DFT results

PET-MAD-S 1.6 (machine-learned potential) predicts that TiGeO4 (Pmmm) (+2% uniaxial strain along [100], other dimensions held) has an energy relative to the unstrained cell of 6.014 meV/atom and a uniaxial stress, positive in tension of 9.527 GPa. PET-OMat-S (machine-learned potential) predicts that B2 ErZn (Pm-3m, #221) (uniaxial strain ∥ [110]: +2%, transverse dimensions constant) has an energy relative to the unstrained cell of 2.881 meV/atom and a uniaxial stress, positive in tension of 2.059 GPa. PET-OMAD-S (machine-learned potential) gives Sc2InN3 (C2/m, #12) ((001) plane strained biaxially by +1.6%) an energy relative to the unstrained cell of 6.782 meV/atom and a mean in-plane stress, positive in tension of 5.669 GPa. rigid-ion Morse (force field) gives BaCaTi2O6 (Imm2, #44) ((100) plane strained biaxially by -1%) (remark: doubtful) an energy relative to the unstrained cell of 2.745 meV/atom and a mean in-plane stress, positive in tension of -3.656 GPa. SevenNet-l3i5 (machine-learned potential) predicts that ZrN (zirconium nitride) (P63/mmc, #194) ([1-100] axis strained uniaxially by -1%) has an energy relative to the unstrained cell of 1.307 meV/atom and a uniaxial stress, positive in tension of -3.415 GPa. DFT (PBE) predicts that YPbPS (P4/mmm) (-4.5% biaxial strain in the (001) plane, other dimensions held) has an energy relative to the unstrained cell of 71.83 meV/atom and a mean in-plane stress, positive in tension of -11.57 GPa. PET-MAD-S 1.6 (machine-learned potential) predicts that RbRu2Ge2 (Fddd) (+2% biaxial strain in the (100) plane, other dimensions held) has an energy relative to the unstrained cell of 11.60 meV/atom and a mean in-plane stress, positive in tension of 4.108 GPa. PET-OMat-S+D3(BJ) (machine-learned potential) predicts that InGaAl2P4 (R3m) (+1.5% uniaxial strain along [0001]) has an energy relative to the unstrained cell of 2.021 meV/atom and a uniaxial stress, positive in tension of 2.069 GPa. r²SCAN+D3(BJ) gives Ga8Se5S3 (Cm) (-1.2% biaxial strain in the (100) plane) an energy relative to the unstrained cell of 2.998 meV/atom and a mean in-plane stress, positive in tension of -1.667 GPa. Tersoff (force field) gives Ge (germanium) (Ia-3, #206) ((110) plane strained biaxially by +1.5%) an energy relative to the unstrained cell of 3.847 meV/atom and a mean in-plane stress, positive in tension of 1.927 GPa. EAM (force field) gives Mo3Al5 (P4/mmm) (+1.5% shear strain between [110] and [001]) an energy relative to the unstrained cell of 0.356 meV/atom and a shear stress of 0.441 GPa. PET-OMat-S (machine-learned potential) gives EuPbTe2 (R-3m, #166) ([0001] axis strained uniaxially by -0.8%) an energy relative to the unstrained cell of 0.224 meV/atom and a uniaxial stress, positive in tension of -0.250 GPa. PET-MAD-S 1.6 (machine-learned potential) gives WMoGe2Si2 (Amm2, #38) ((001) plane strained biaxially by +1%) an energy relative to the unstrained cell of 3.663 meV/atom and a mean in-plane stress, positive in tension of 4.119 GPa. MACE-MPA-0 (machine-learned potential) predicts that Sr5Sb3O12 (P-1, #2) (uniaxial strain ∥ [010]: +1.6%, transverse dimensions constant) has an energy relative to the unstrained cell of 2.072 meV/atom and a uniaxial stress, positive in tension of 2.781 GPa. SevenNet-l3i5+D3(BJ) (machine-learned potential) predicts that W3MoS3Se5 (P3m1, #156) (uniaxial strain ∥ [11-20]: -3%, transverse dimensions constant) has an energy relative to the unstrained cell of 9.068 meV/atom and a uniaxial stress, positive in tension of -5.189 GPa. DFT (PBEsol) predicts that Pb4SSeTe2 (Pmm2, #25) ((010) in-plane biaxial strain of +1.6%, no out-of-plane cell relaxation) has an energy relative to the unstrained cell of 6.128 meV/atom and a mean in-plane stress, positive in tension of 1.911 GPa. DFT (PBEsol) gives AlGa2SbAs2 (P3m1, #156) ((10-10) in-plane biaxial strain of +3%, no out-of-plane cell relaxation) an energy relative to the unstrained cell of 19.05 meV/atom and a mean in-plane stress, positive in tension of 3.975 GPa. PET-OMAD-S (machine-learned potential) predicts that BiSbSe3 (Cc, #9) ((100) plane strained biaxially by +1%) (remark: doubtful: it relaxed to a cell whose proportions differ from the given one's by over 8%) has an energy relative to the unstrained cell of 0.967 meV/atom and a mean in-plane stress, positive in tension of 0.483 GPa. DFT (PBE) gives Si3Ge2Sn (Imm2, #44) ((001) plane strained biaxially by +1%) an energy relative to the unstrained cell of 1.746 meV/atom and a mean in-plane stress, positive in tension of 1.206 GPa. GFN1-xTB (tight binding) predicts that In3GaN4 (P3m1) (+0.5% biaxial strain in the (0001) plane) has an energy relative to the unstrained cell of 0.356 meV/atom and a mean in-plane stress, positive in tension of 0.704 GPa. DFT (PBE) predicts that AlPO4 (aluminium phosphate) (P21, #4) ((010) plane strained biaxially by -3%) has an energy relative to the unstrained cell of 5.361 meV/atom and a mean in-plane stress, positive in tension of -1.697 GPa. rev-vdW-DF2 predicts that RuO4 (ruthenium tetroxide) (C2/c, #15) ((100) in-plane biaxial strain of +1.5%, no out-of-plane cell relaxation) has an energy relative to the unstrained cell of -0.123 meV/atom and a mean in-plane stress, positive in tension of 0.362 GPa. CHGNet 0.3.0 (machine-learned potential) gives Pb2SnSeTe2 (Imm2) (+1.6% biaxial strain in the (010) plane) an energy relative to the unstrained cell of 1.089 meV/atom and a mean in-plane stress, positive in tension of 0.341 GPa. MACE-MPA-0 (machine-learned potential) gives In2SeS (Pmn21, #31) ((001) in-plane biaxial strain of +1.6%, no out-of-plane cell relaxation) an energy relative to the unstrained cell of 1.918 meV/atom and a mean in-plane stress, positive in tension of 0.676 GPa.